Simulation summary

## 2-atom Nb cluster on CH3-terminated Si(111), with one CH3 per top-layer Si atom, lowest form found, unreacted with the surface
DFT-PBEsol results
remark: the same calculation in r2SCAN+rVV10 missed its lab check; rests on an intact structure that is metastable against reacting with the surface
E_form per atom (vs. bulk metal): 4.76 eV

## a-In–Ga–Zn–O with cation ratio In:Ga:Zn = 3:2:1, O atom (bonded to 1 In and 2 Ga at 1.84 to 2.12 Å), defect-free, quenched sample 7
DFT-r2SCAN results
remark: such values missed their lab check; a learned potential made the glass
¹⁷O quadrupole coupling C_Q (eQV_zz/h): 4.48 MHz
asymmetry ηQ of the quadrupole coupling tensor: 0.52

## amorphous Ga-Zn oxide (Ga:Zn = 5:1), interstitial H (charge +1)
DFT-r2SCAN results
remark: not checked against measurements; a learned potential made the glass; with the core hole its sign may differ; some sites include a lasting rearrangement of the glass
1σ spread of the initial-state O 1s core-level shift over 33 defect sites, each averaged over O within 4 Å of the defect excluding hydroxyl O, referenced to the same atoms without the defect: 0.10 eV

## hexagonal vanadium disilicide in No. 180, oxygen trapped by the vanadium vacancy, O next to 3 Si
DFT-r2SCAN results
Bader charge on O: -1.73 e
QTAIM atomic basin volume of O: 10.8 Å³